aluminum substituting for a threefold-coordinated silicon atom bonded to three nitrogen atoms close to the interface of SiO2 on Si3N4, depth in a-Si3N4 = 2.0 Å, relative to interface 1 by DFT-r2SCAN (remark: one site in one model; one charge is only metastable; the glass itself may hold the carrier; includes a wider rearrangement of the stack; the same calculation in HSE06 missed its lab check) => ε(+2/0) − E_VBM, a-Si3N4 -0.07 eV, ε(+1/0) − E_VBM, a-Si3N4 -0.24 eV